{"formula": "gaseous YBr3", "case": "name: yttrium tribromide", "xc": "B2GP-PLYP-D3(BJ)//ωB97X-D3(BJ)", "remark": "not checked against measurements", "vertical ionization energy [eV]": 10.47, "adiabatic ionization energy [eV]": 9.87, "vertical electron affinity [eV]": 1.52, "adiabatic electron affinity [eV]": 1.65, "anion vertical detachment energy [eV]": 1.75}
{"formula": "gaseous PtO(OH)", "case": "name: hydroxooxoplatinum", "xc": "CCSD(T)//ωB97X-D3(BJ)", "remark": "not checked against measurements; spin-contaminated", "vertical ionization energy [eV]": 10.54, "adiabatic ionization energy [eV]": 9.49, "vertical electron affinity [eV]": 2.27, "adiabatic electron affinity [eV]": 2.79}
{"formula": "gaseous Al(iPr)3", "case": "name: triisopropylaluminium", "xc": "PBE0-D3(BJ)//ωB97X-D3(BJ)", "vertical ionization energy [eV]": 8.12, "adiabatic ionization energy [eV]": 7.47}
{"formula": "gaseous CHF2OCH3", "case": "name: difluoromethyl methyl ether", "xc": "r2SCAN-D4//ωB97X-D3(BJ)", "remark": "this method's mean absolute error is over its lab check's limit", "vertical ionization energy [eV]": 11.38}